Computed values

[r²SCAN] GaSb (F-43m) with Ge on 6.25% of the Ga sites (1.1×10²¹ cm⁻³), periodic array of neutral dopants, at the undoped r2SCAN+rVV10 lattice, no spin-orbit coupling (remark: the same calculation in HSE06 missed its lab check): increase in the optical gap ΔEg,opt (undoped host, rigid bands, equal electron density) = 0.712 eV, electron effective mass from the plasma frequency (undoped host, rigid bands, same n) = 0.204 m₀, unscreened intraband plasma energy ħω_p of the dopant-free host with the Fermi level rigidly shifted to the same electron density = 2.72 eV